First-principles data

HSE06 hybrid DFT gives Ti4CoIr3Ge4 (space group #6) a volume per atom of 14.7 Å³ per atom.